| compound | space group | case | functional | remark | result |
|---|---|---|---|---|---|
| zinc-blende GaP | F-43m | K on Ga's site | r2SCAN with HSE06 band edges | such peaks were too low in GaN | peak photon energy emitted if hole capture by the -2 charge state is radiative 0.95 eV |
| Mg3CdTe4 | P-43m | Li on Mg's site, an ordered alloy | r2SCAN+rVV10 with HSE06 band edges + a polaron self-interaction correction | a charge may not be stable; such peaks were too low in GaN; this method missed its lab check on levels | peak photon energy emitted if electron capture by the 0 charge state is radiative 1.63 eV |
| Si2CN4 | Aea2 | Sb on C's site | r2SCAN with HSE06 band edges + a polaron self-interaction correction | such peaks were too low in GaN; this method missed its lab check on levels | peak photon energy emitted if electron capture by the 0 charge state is radiative 2.77 eV |
| orthorhombic lead(II) zirconate | - | interstitial silver | r2SCAN with HSE06 band edges | a lower state may be missing; the carriers may be the host's own; such peaks were too low in GaN | peak photon energy emitted if hole capture by the -1 charge state is radiative 2.25 eV |
| GaAl3P4 | P-43m | Sb on Al's site, an ordered alloy | r2SCAN with HSE06 band edges | such peaks were too low in GaN | peak photon energy emitted if hole capture by the +1 charge state is radiative 0.96 eV |
| ordered In0.125Al0.875N | Cm | palladium atom occupying an indium lattice site, an ordered alloy | r2SCAN with HSE06 band edges | such peaks were too low in GaN | peak photon energy emitted if hole capture by the -1 charge state is radiative 2.26 eV |
| ordered Mg0.5Zn0.5O | Pmc2_1 | cobalt atom occupying a zinc lattice site, an ordered alloy | r2SCAN with HSE06 band edges | such peaks were too low in GaN; this method missed its lab check on levels | peak photon energy emitted if electron capture by the +1 charge state is radiative 1.12 eV |
| ZrO2 | P42/nmc | Be on Zr's site | r2SCAN with HSE06 band edges | such peaks were too low in GaN | peak photon energy emitted if electron capture by the +3 charge state is radiative 2.94 eV |
| In3AlAs4 | P-43m | interstitial Pt, an ordered alloy | r2SCAN+rVV10 with HSE06 band edges | a lower state may be missing; such peaks were too low in GaN | peak photon energy emitted if electron capture by the +1 charge state is radiative 0.47 eV |
| tetragonal barium metatitanate | - | cerium atom occupying a barium lattice site | r2SCAN with HSE06 band edges | the perfect host is probably unstable at 0 K; such peaks were too low in GaN; not checked against measurements | peak photon energy emitted if hole capture by the +1 charge state is radiative 1.17 eV |
| InAlP2 | P-4m2 | Co on Al's site | r2SCAN with HSE06 band edges | such peaks were too low in GaN; this method missed its lab check on levels | peak photon energy emitted if electron capture by the 0 charge state is radiative 1.56 eV |
| hafnium(IV) silicate | I4_1/amd | silver atom occupying a hafnium lattice site | r2SCAN with HSE06 band edges | such peaks were too low in GaN | peak photon energy emitted if hole capture by the -3 charge state is radiative 3.15 eV |